Computed values

Q: What does r²SCAN+rVV10 give for BaGeP2 (space group C2/c)?
A: The elastic constant (C11) is 82.1 GPa, the elastic constant (C12) is 37.1 GPa, the elastic constant (C13) is 39.3 GPa, the elastic constant (C22) is 81.5 GPa, the elastic constant (C23) is 39.2 GPa and the elastic constant (C33) is 106 GPa.

Task: estimate the DFT-r2SCAN result for CaSc2S3 (space group P-3m1).
Answer: states at the Fermi level per eV per atom of its element (Ca 3d) 0.089, states at the Fermi level per eV per atom of its element (Sc 3d) 0.84 and states at the Fermi level per eV per atom of its element (S 3p) 0.031

Q: What does DFT-r2SCAN give for Mg8Pt2Ge (space group C2/m)?
A: The states at the Fermi level is 0.30 per eV per atom.

Task: estimate the DFT-r2SCAN result for Hf3BSe3 (space group P21/m).
Answer: formation energy -1.34 eV per atom

Task: estimate the DFT-r2SCAN result for CaMg2Ga (space group Cmcm).
Answer: volume 24.1 Å³ per atom

Task: estimate the r²SCAN+rVV10 shifted to the HSE06 gap result for C9H11CdCl2NO6 (space group P-1).
Answer: onset of direct absorption at 1 per μm 4.30 eV, calculated onset above band gap 0.05 eV, onset of direct absorption at 10 per μm 4.56 eV, direct absorption at 589 nm 0.00 per μm and efficiency of an ideal solar cell 0.5 μm thick by direct absorption 0.0 %

Q: What does DFT-r2SCAN give for Ni7CuZn4 (space group P-1)?
A: The magnetic moment is 0.12 μB per atom.

Q: What does DFT-r2SCAN give for Li4Pt2PbSn (space group P-4m2)?
A: The nearest neighbours (Li–Pt) is 2.71 Å, the nearest neighbours (Pt–Sn) is 2.71 Å, the nearest neighbours (Li–Li) is 2.73 Å and the nearest neighbours (Li–Pb) is 2.79 Å.

Task: estimate the DFT-HSE06 result for NbRhSn (space group F-43m).
Answer: calculated least direct gap 1.55 eV, calculated band gap with spin-orbit coupling 1.28 eV and calculated least direct gap with spin-orbit coupling 1.45 eV

Q: What does DFT-r2SCAN give for Ba8SrAu4 (space group C2/m)?
A: The formation energy is -0.51 eV per atom.

Task: estimate the r²SCAN+rVV10 result for (O2)AuF6 (space group P-1).
Answer: electrons per atom (filled shells, Au 5d) 7.9, band centre from the valence band top (filled shells, Au 5d) -5.27 eV, electrons per atom (filled shells, O 2p) 3.3, band centre from the valence band top (filled shells, O 2p) -7.23 eV, electrons per atom (filled shells, F 2p) 5.5 and band centre from the valence band top (filled shells, F 2p) -2.23 eV

Q: What does r²SCAN shifted to the HSE06 gap+SOC give for NaPbSI (space group R3m)?
A: The refractive index at 589 nm (across c) is 2.87 and the refractive index at 589 nm (along c) is 2.73.

Q: What does r²SCAN+rVV10 give for C5H6NO7V3 (space group P21)?
A: The field gradient Vzz (N) is 1.92 ×10²¹ V/m², the field gradient's asymmetry (N) is 0.32, the quadrupole coupling size (N) is 0.948 MHz and the highest NQR line (N) is 0.786 MHz.

Task: estimate the DFT-r2SCAN result for MnPd9Sn2 (space group P4/mmm).
Answer: magnetic moment 0.41 μB per atom

Task: estimate the DFT-r2SCAN result for ScIrSi (space group Pnma).
Answer: unscreened plasma energy of free electrons 1.92 eV, least unscreened plasma energy over polarisations 1.50 eV, lowest plasmon 19.87 eV, sunlight absorbed by an opaque piece 53 %, daylight through a 10 nm film 25 % and width of hyperbolic range 0.00 eV

Task: estimate the DFT-r2SCAN result for Y3Fe7Co2 (space group R-3m).
Answer: mean Bader basin volume (Y) 15.1 Å³, mean Bader basin volume (Fe) 16.0 Å³ and mean Bader basin volume (Co) 15.0 Å³